r²SCAN+rVV10 predicts that Cs2S (dicesium sulfide) in Fm-3m, no. 225 has a magnetic moment per atom of 0.0 Bohr magnetons per atom.
HSE06 gives PtO2 in P-3m1 an atomic volume of 14 Å³ per atom.
r²SCAN predicts that AgC2O2 in C2/m, no. 12 has a mass density of 4.35 g/cm³, a decomposition energy (negative if stable) of 427 meV/atom and a crystal binding energy relative to isolated atoms of 5.15 eV atom⁻¹.
r²SCAN, of the electrons alone, at long wavelengths gives ordered In0.5Al0.5N in Pmc2_1, no. 26 an index of refraction of 2.346 and a linear birefringence of 0.056.